{"compound": "pristine Rh(111)", "system": "N atom (in C2H6NSi; bonded to 2 C and Si) of reacted SiH3(NMe2) (split into C2H6NSi (on Rh) and 3 × H (on Rh)), surface coverage 1.01 nm⁻²", "method": "RPBE ΔSCF on r²SCAN+rVV10 geometries", "remark": "not checked against measurements; other products may be lower", "core-level N 1s binding-energy shift (relative to N bonded to 2 C and Si in gaseous SiH3(NMe2), after adding the adsorbate-free surface's work function) [eV]": -0.98}
{"compound": "bare cubic TaN(100), distorted", "system": "Si atom (in ClH2Si; bonded to 2 H and Cl, and to Ta of the surface) of reacted SiH2Cl2 (split into ClH2Si (on Ta) and Cl (on Ta)), coverage 0.65 per nm²", "method": "r²SCAN ΔSCF on r²SCAN+rVV10 geometries", "remark": "its lab check passed, but had no case like this; the thin slab distorts; the surface is metastable, as it has a lower form; the slab is probably too thin, so it may be 0.4 eV off; other products may be lower", "Si 2p3/2 core-level binding energy relative to EF (calibrated against one experimental peak) [eV]": 100.53}
{"compound": "non-crystalline SiO2 with 4.1 surface OH groups per square nanometer", "system": "reaction Ru(tmm)(CO)3 → Ru(tmm)(CO)2* + CO (Ru(tmm)(CO)3 = tricarbonyl(trimethylenemethane)ruthenium) at a full inhibitor layer of (tert-butyl)(dimethylamino)dimethylsilane (bound by SiMe2(tBu)(NMe2) + H* → SiC6H15* + C2H7N; 2.1 per nm²), 10 Pa gas pressure, 1.45 nm² cell", "method": "transition-state theory on HSE06-D3(BJ)//r²SCAN+rVV10", "remark": "not checked against measurements; from a constrained structure, not a true saddle; one patch of a glass that a learned potential made; the slab has a lower form; with estimated vibrations", "common logarithm of the net per-site reaction rate in s⁻¹ at 150 °C, competition from other reactions ignored": -20.6, "common logarithm of the net per-site reaction rate in s⁻¹ at 250 °C, competition from other reactions ignored": -16.9, "common logarithm of the net per-site reaction rate in s⁻¹ at 350 °C, competition from other reactions ignored": -14.4}
{"compound": "dissociative electron attachment to gas-phase Te(CF3)Cl producing TeCl⁻ and CF3", "method": "CCSD(T)//ωB97X-D3(BJ)", "remark": "not checked against measurements", "Eth (thermochemical, 0 K) [eV]": -0.25}
{"compound": "gaseous InCl2(NH2)⁻", "system": "doublet, anion of: amidodichloroindium", "method": "ωB97X-D3(BJ)", "distance from the indium centre to a ligand chlorine atom [Å]": 2.467, "In–N interatomic distance [Å]": 2.107, "Cl–In–Cl angle [deg]": 109, "angle subtended at In by Cl and N [deg]": 105}
{"compound": "HfZrO4", "space_group": "Pc", "system": "interstitial N, polar orthorhombic phase, Hf and Zr in alternate (001) planes, charge +2, spin 1/2, about C1 symmetry, nucleus: Zr with 6 O at 2.06 to 2.25 Å and 1 N at 2.16 Å, 2.16 Å from the atom with the most spin", "method": "r²SCAN on HSE06 geometries", "remark": "the isotropic part is numerically unsure by about 3 MHz; the isotropic part lacks core polarization; in a test radical the isotropic part was over 25% off the all-electron value", "isotropic component of the ⁹¹Zr hyperfine tensor [MHz]": 6.66}
{"compound": "S1 Zn1", "space_group": "#216", "system": "(110) APB, after in-plane rigid-body translation from the ideal structure, free electron concentration 2×10²⁰ cm⁻³", "method": "PBEsol on r²SCAN geometries", "remark": "not checked against measurements", "fault energy per unit area [mJ/m²]": 2267}
{"compound": "SiH2N(CH3)2 adsorbed on the TiSi2 (131) facet terminated by silicon and titanium (C54 structure, a axis shortest, c axis longest)", "method": "rev-vdW-DF2", "sum of net atomic Bader charges over the adsorbate [e]": -0.31, "adsorption-induced work function shift Δφ for a surface area of 1.11 nm² per adsorbate [eV]": -0.34, "highest harmonic vibrational frequency of the adsorbate [cm⁻¹]": 3002}
{"compound": "Ti(CH2)* → Ti* + CH2* step on aluminum-terminated Al3Ti(110)", "method": "rev-vdW-DF2", "remark": "the program warned about an electronic state", "breaking Ti-C bond distance at the TS [Å]": 4.17, "magnitude of the imaginary frequency at the transition state in the rigid-slab approximation [cm⁻¹]": 41, "net Bader charge of the adsorbate at the transition state [e]": -0.93, "ZPVE correction to the forward barrier height [eV]": -0.02}
{"compound": "reaction of adsorbed IrF6 with adsorbed BH2 to form adsorbed IrF5 and BH2F on Ir(111)", "method": "harmonic transition-state theory on optB88-vdW//rev-vdW-DF2", "remark": "the same calculation in rev-vdW-DF2 missed its lab check on barriers; a reactant or product has no intact minimum; further bonds break past the saddle", "base-10 logarithm of the per-site forward rate constant in s⁻¹ at 200 °C and unit coverages": 8.5, "base-10 logarithm of the per-site forward rate constant in s⁻¹ at 300 °C and unit coverages": 9.2, "base-10 logarithm of the per-site forward rate constant in s⁻¹ at 400 °C and unit coverages": 9.7}
{"compound": "fluorine interstitial defect in amorphous In-Ga-Zn oxide of metal composition In:Ga:Zn = 2:2:1", "system": "site occupied as fluoride at defect charge -1, F shared by two Ga cations 1.96 and 2.15 Å away, electron chemical potential at the CBM, ½F2 reference state", "method": "r²SCAN", "remark": "a learned potential made the glass; not checked against measurements; one site in one model", "defect formation energy E^f[X^q] for q = -1 [eV]": -2.80}
{"compound": "gaseous BCl(NEt2)⁺", "system": "singlet, cation of: chloro(diethylamido)boron", "method": "ωB97X-D3(BJ)", "B–Cl interatomic distance [Å]": 1.638, "B–N interatomic distance [Å]": 1.321, "angle subtended at B by Cl and N [deg]": 180}
{"compound": "a-InGaZnO4 (cooling rate 270 K/ps)", "system": "Zn atom (bonded to 4 O; 4.00 Å from the defect) at interstitial H (charge -1; as a hydroxyl; nearest metals Ga at 2.2 Å, Ga at 2.3 Å, Ga at 2.6 Å, Zn at 2.7 Å and Ga at 2.8 Å)", "method": "r²SCAN", "remark": "not checked against measurements; a learned potential made the glass; metals trap two of the electrons, and in HSE06 such forms are almost never as stable as charge +1; includes a lasting rearrangement of the glass; without the cell's charged background, about 0.2 eV higher per unit of positive charge; with the core hole its sign may differ", "initial-state zinc 1s core-electron binding energy minus its mean value in the film without defects [eV]": 0.19, "Zn 1s binding energy shift in the initial-state approximation, relative to the same atom without the defect [eV]": 0.21}
{"compound": "wurtzite Al0.67Sc0.33N with La on 16.7% of the cation sites", "system": "(0001) film at +2% biaxial strain, one quasi-random Al24Sc16La8N48 cell", "method": "r²SCAN+rVV10", "remark": "not checked against measurements", "piezoelectrically stiffened longitudinal sound velocity along the c axis [km/s]": 7.26}
{"compound": "the reaction HCO* → CH* + O* on Ni(111)", "method": "harmonic transition-state theory on r²SCAN+rVV10//rev-vdW-DF2", "remark": "the same calculation in rev-vdW-DF2 missed its lab check on barriers", "decadic logarithm of the forward rate coefficient in s⁻¹ at 200 °C": 3.3, "decadic logarithm of the forward rate coefficient in s⁻¹ at 300 °C": 4.9, "decadic logarithm of the forward rate coefficient in s⁻¹ at 400 °C": 6.1, "log10 of the reverse reaction rate per site in s⁻¹ at unit coverages and 300 °C": 0.2}
{"compound": "breaking of the Si-O bond in a cluster model of SiO2, Si(OH)F2-OSi(OH)3, on reaction with OH⁻ in the aqueous phase", "system": "associative pathway, 3 additional explicit waters, etchant concentration 1 mol/L", "method": "ωB97M-V/SMD//B3LYP-D4", "remark": "this method missed its lab check", "free energy of the pre-reaction complex with respect to the isolated reactants at 25 °C [kJ/mol]": -50.8, "Gibbs free energy of the first transition state (Si-O bond formation and H transfer) relative to the separated reactants at 25 °C [kJ/mol]": -13.8, "ΔG(INT) vs. separated reactants (adduct, 25 °C) [kJ/mol]": -70.6, "ΔG_TS2 relative to the free reactants (Si-O breaking, T = 25 °C) [kJ/mol]": -10.7, "free energy of the product complex with respect to the isolated reactants at 25 °C [kJ/mol]": -60.3}
{"compound": "VN", "space_group": "P-6m2", "system": "Cu migration by the vacancy mechanism, on N's site, paired with a vacancy of N", "method": "r²SCAN", "QB(Cu, TS) from Bader charge analysis [e]": -0.68, "μ(Cu) at the transition state [μB]": 0.07, "transition-state relaxation volume [Å^3]": 12.9, "closest Cu-V contact in the saddle-point configuration [Å]": 2.16, "closest Cu-N contact in the saddle-point configuration [Å]": 2.66}
{"compound": "diamond cubic Si", "system": "substitutional tellurium atom, +2 charge state, 1 × 10²⁰ defects per cm³, excluding phonon scattering by free carriers", "method": "PBEsol (partly with r²SCAN force constants) + T-matrix and Boltzmann transport", "remark": "the same calculation in r2SCAN missed its lab check on dopants that give free carriers", "average phonon-defect scattering rate at 1 THz due to the mass difference only [ns⁻¹]": 0.51, "average phonon-defect scattering rate at 1.5 THz due to the mass difference only [ns⁻¹]": 4.0, "average phonon-defect scattering rate at 2 THz due to the mass difference only [ns⁻¹]": 30, "average phonon-defect scattering rate at 3 THz due to the mass difference only [ns⁻¹]": 140, "average phonon-defect scattering rate at 4 THz due to the mass difference only [ns⁻¹]": 53, "average phonon-defect scattering rate at 6 THz due to the mass difference only [ns⁻¹]": 52}
{"compound": "CHNH2* ⟶ CHNH* + H* at the Si-terminated (011) facet of IrSi (lattice constants b < a < c)", "method": "harmonic transition-state theory on RPBE//rev-vdW-DF2", "decadic logarithm of the forward rate coefficient in s⁻¹ at 200 °C": 5.4, "decadic logarithm of the forward rate coefficient in s⁻¹ at 300 °C": 6.7, "decadic logarithm of the forward rate coefficient in s⁻¹ at 400 °C": 7.7, "log10 of the reverse reaction rate per site in s⁻¹ at unit coverages and 300 °C": 2.2}
{"compound": "Si3H8(ads) → SiH3SiH2(ads) + SiH3(ads) on ZrSi2(021) (Si termination, axis order c < a < b)", "method": "harmonic transition-state theory on rev-vdW-DF2", "remark": "this method missed its lab check on barriers; the saddle is mainly another motion than the bond's breaking", "log10 of the reverse reaction rate per site in s⁻¹ at unit coverages and 300 °C": -3.0, "log10 of the fraction of gas-phase collisions with the surface that lead to reaction at 300 °C": -0.2}
{"compound": "interstitial C at the metastable form of the coincidence interface of NiAl(110) with N-terminated wurtzite AlN(000-1)", "system": "solute coverage 1 atom per 0.93 nm², 8:11 coincidence cell, 12.4° rotation, AlN strained 3.7% and -2.7%", "method": "GGA-PBEsol", "remark": "the same calculation in r2SCAN missed its lab check; an idealized interface, with no sites tried inside the AlN; the clean interface may be only metastable; the conductor would break within itself first; the fracture surfaces are metastable", "effect of solute on work of separation, per solute atom, Rice-Wang (positive = cohesion-enhancing, negative = embrittling), NiAl-side fracture surface carrying the solute [eV]": -0.02}
{"compound": "clean NiSi(010) (Pnma setting, b the shortest axis)", "system": "etch step HBr(g) → Br (on 2 Ni and 1 Si) + H (on 1 Si) (HBr breaking its H-Br bond), 1.13 nm² supercell", "method": "rev-vdW-DF2//r²SCAN+rVV10", "remark": "not checked against measurements; the surface is metastable, as it has a lower form", "adsorption energy E_ads prior to reaction, with negative values for exothermic adsorption [eV]": -0.30, "reaction energy from the separated reactants to the product [eV]": -1.75}
{"compound": "one Bi atom on a free-standing octahedral (1T) HfSe2 monolayer missing one Se atom from its upper face", "system": "adsorbed state reached from the upper face, periodic substrate layer of 47 atoms", "method": "HSE06+rVV10 on r²SCAN+rVV10 geometries", "HOMO level, with the atom-side vacuum level as zero [eV]": -5.47, "ε_LUMO relative to E_vac on the atom's side [eV]": -4.88}
{"compound": "breakdown of Si(CH3)3(OH) already adsorbed on molybdenum (110) into Si(CH3)2(OH)* and CH3*", "method": "harmonic transition-state theory on RPBE//rev-vdW-DF2", "remark": "the saddle is mainly another motion than the bond's breaking", "decadic logarithm of the forward rate coefficient in s⁻¹ at 200 °C": -0.7, "decadic logarithm of the forward rate coefficient in s⁻¹ at 300 °C": 1.3, "decadic logarithm of the forward rate coefficient in s⁻¹ at 400 °C": 2.7, "log10 of the reverse reaction rate per site in s⁻¹ at unit coverages and 300 °C": -1.0, "log10 of the fraction of gas-phase collisions with the surface that lead to reaction at 300 °C": -14.6}